First-principles data

4H-SiC (P63mc), Be on Si's site next to Ti on Si's site, 4H polytype, charge -2, on the Si site with 4 C at 1.89 to 1.90 Å and the Si site with 4 C at 1.88 to 1.89 Å, atom: Be with 4 C at 1.88 to 1.92 Å, part of the defect by HSE06 ΔSCF on r2SCAN geometries (remark: such values missed their lab check, which had only other elements) -> Be 1s core-level binding energy shift relative to substitutional Be on the Si site in charge state -2 0.16 eV
beta-Ga2O3 (C2/m), Be on Ga's site next to F on O's site, charge 0, on the Ga site with 4 O at 1.84 to 1.87 Å and the O site with 3 Ga at 1.84 to 1.94 Å, atom: Be with 3 O at 1.57 to 1.61 Å, part of the defect by HSE06 ΔSCF on r2SCAN geometries (remark: such values missed their lab check, which had only other elements) -> Be 1s core-level binding energy shift relative to substitutional Be on the Ga site in charge state -1 0.72 eV
GaAs, defect pair of a Be-on-Ga substitution and the As vacancy, charge +2, atom: Be with 3 As at 2.21 Å, part of the defect by r2SCAN ΔSCF (remark: such values missed their lab check, which had only other elements; one k-point can split like atoms by about 0.3 eV) -> Be 1s core-level binding energy shift relative to substitutional Be on the Ga site in charge state -1 1.13 eV
h-BN, defect pair of a Be-on-B substitution and an O-on-N substitution, at the measured lattice, charge 0, atom: Be with 2 N at 1.53 Å and 1 O at 1.58 Å, part of the defect by PBEsol ΔSCF on r2SCAN geometries (remark: such values missed their lab check, which had only other elements) -> Be 1s core-level binding energy shift relative to substitutional Be on the B site in charge state -1 2.40 eV